First-principles data

Formula, System, Theory, Remark, Result
Al(CH3)2ClI* + ZrI3* → Zr(CH3)I3* + Al(CH3)ClI* on the Al-terminated (110) surface of D0₂₃ ZrAl3, -, optB88-vdW//rev-vdW-DF2, "the same calculation in rev-vdW-DF2 missed its lab check; the barrier may be too low, as DFT didn't follow the whole path", energy barrier measured from the isolated adsorbed reactants 0.94 eV
"silicon (100) surface (2×1) whose dimers each carry one hydrogen atom and one NH2 group, with all the groups on the same side of the row", "Al atom (bonded to O and 2 C, and to N of the surface) of intact adsorbed AlMe2(OiPr), coverage 0.85 per nm²", r2SCAN ΔSCF on r2SCAN+rVV10 geometries, "its lab check passed, but had no case like this; its calibration, in a metal, may not carry over", "Al 2p3/2 binding energy (referenced to the vacuum level of the adsorbate-free surface, calibrated to one measured line) 76.78 eV"
amorphous HfO2 on an amorphous In2O3 substrate, Hf atom (bonded to 6 O at 2.02 to 2.26 Å; 3.1 Å from the defect's centre; 3.6 Å into the amorphous HfO2 from the interface) at an O vacancy with added S (charge +6; 2.2 Å into the amorphous HfO2 from the interface) in a stack, r2SCAN ΔSCF on HSE06 geometries, atoms' shifts narrowly missed their lab check; one small model of the interface; includes a wider rearrangement of the stack; the frozen core made Hf's shifts 21% too large in test molecules, "Hf 4f core-electron binding energy shift (ΔCEBE), zeroed at the interior average of the amorphous HfO2 film without the defect 0.77 eV"
substitutional Si at the Σ5(310)[001] symmetric tilt grain boundary in fcc Cu, "one Si atom per 0.20 nm² of boundary, pulled along its normal at 0 K with the lateral lattice held, 40-site bicrystal 3.6 Å across at its narrowest with boundaries 12 Å apart", RPBE, not checked against measurements; usually a few % past an instability, "ideal tensile strength (ITS, max. normal stress) 13.1 GPa"
amorphous HfO2 with 6.7 OH groups/nm², "C atom (in CH4AlO; bonded to 3 H and Al) of the adsorbed product of the step O-AlMe2* + H2O → O-AlMe(OH)* + CH4 (earlier: AlMe3 monomer binds at O-H and loses Me as CH4), coverage 0.84 per nm²", HSE06 ΔSCF on r2SCAN+rVV10 geometries, "its lab check passed, but had no case like this; one small patch, and a learned potential made the glass; the product may have lower forms", "C 1s binding energy (referenced to the vacuum level of the adsorbate-free surface, calibrated to one measured line) 288.22 eV"
the reaction Cu(hfac)(cod)* → Cu(cyclo[CCH2CH2CHCHCH2CH2CH])(hfac)* + H* on Al-terminated θ-CuAl2(001) precovered with 3.8 CH3 per nm², "1.83 nm² cell, cod: 1,5-cyclooctadiene, hfac: hexafluoroacetylacetonate", r2SCAN+rVV10//rev-vdW-DF2, "the same calculation in rev-vdW-DF2 missed its lab check on clean surfaces' barriers; the surface itself rearranges; a bond is so stretched that an adsorbate may be little more than its pieces; an adsorbed state may be short-lived; it may split as it lands; the search may have missed a lower arrangement of the layer; the barrier may be too low, as DFT didn't follow the whole path", barrier height from the adsorbed reactant to the transition state 1.31 eV
amorphous In-Ga-Zn oxide (In:Ga:Zn = 2:3:1), "In atom (bonded to 4 O; to 5 O without the defect; 2.81 Å from the defect) at an O vacancy holding one H (charge +1; as H on metal; the missing O was bonded to 2 In and 2 Ga; nearest metals Ga at 1.9 Å, Ga at 2.4 Å, In at 2.4 Å, In at 2.8 Å and In at 3.4 Å)", HSE06 on r2SCAN geometries, "such values missed their lab check, which had only other elements; a learned potential made the glass", ¹¹⁵In quadrupolar coupling constant C_Q 570 MHz
TiN(001)/amorphous HfO2/TiN(001), N atom (bonded to 3 Hf at 2.03 to 2.15 Å and 1 Ti at 2.14 Å; 0.1 Å from the defect's centre; 2.1 Å into the amorphous HfO2 from the electrode's outer plane) at an O vacancy (2.2 Å into the amorphous HfO2 from the electrode's outer plane) in a stack, PBEsol ΔSCF on r2SCAN geometries, "atoms' shifts narrowly missed their lab check; one small model of the interface; the stack has a lower, rebuilt form; includes a wider rearrangement of the stack; atoms move off their sites", change in the same atom's N 1s binding energy on introducing the defect -0.26 eV; N 1s initial-state shift referenced to the same atom without the defect -0.80 eV; final-state term of ΔE_B(N 1s) relative to the same atom in the defect-free model 0.54 eV
cubic indium oxide, "substitutional vanadium impurity at the In site, charge 0, spin 1, on the In site with 6 O at a mean 2.19 Å, about C2 symmetry, nucleus: O with 1 V at 2.07 Å and 3 In at 2.17 to 2.25 Å, 2.07 Å from the atom with the most spin, mean of 2 alike", HSE06, -, p-projected spin magnetization within the atom's PAW sphere -0.010 electrons
bare (0001) surface of α-Al2O3, "ligand transfer O* + CCl4 → O-CCl3* + Cl*, which hands Cl to a top Al atom (originally bonded to 3 O), 1.37 nm² cell", RPBE//r2SCAN+rVV10, not checked against measurements; the saddle may be that of another motion, E(TS) − E(adsorbed state) 0.67 eV; E_TS − E_separated reactants 0.77 eV
reaction SiCH3* → CH3* + Si* on Mo/Si-terminated tetragonal MoSi2(110), -, r2SCAN+rVV10//rev-vdW-DF2, the same calculation in rev-vdW-DF2 missed its lab check, barrier height from the adsorbed reactant to the transition state 1.22 eV
bare GaN(10-10), "etch step *NH2 + *NH → *N + NH3(g) (NH3 forming from NH2 and a neighbouring NH; once the site has reacted with 3 HBr), 0.99 nm² cell", RPBE//r2SCAN+rVV10, not checked against measurements; the initial surface may have a lower form, ΔE for the reaction giving separated products 2.73 eV; reaction energy to the pre-desorption adsorbed state 2.34 eV